First-principles data

[r2SCAN+rVV10] Hf_Mo near the a-HfO2/monolayer MoS2 interface, monolayer MoS2 side of interface 2, 3.0 Å in, site with 6 S neighbours (remark: one site in one model; shallow levels aren't counted; a broken-symmetry spin state): lowest-energy charge state when the Fermi level lies at the monolayer MoS2 valence-band edge = 0.00 e, lowest-energy charge state when the Fermi level is at the conduction band edge of the MoS2 monolayer = -2 e